Simulation summary

[HSE06 hybrid DFT] monoclinic zirconium oxide, F-Ti pair (F_O–Ti_Zr), charge -1, spin 1, on the O site with 3 Zr at a mean 2.09 Å, about C1 symmetry, nucleus: Zr with 7 O at 2.09 to 2.27 Å, 3.28 Å from the atom with the most spin (remark: hardly checked against measurements for such a metal; the isotropic part lacks core polarization): ⁹¹Zr anisotropic hyperfine coupling constant b (A∥ = a + 2b) = -0.56 MHz